First-principles data

BaSrSc4O8 (P-31m) | SCAN+rVV10 | average volume per atom: 17 A^3/atom
PtPd2Ga (P4/mmm) | DFT (PBEsol) | average volume per atom: 14 A^3/atom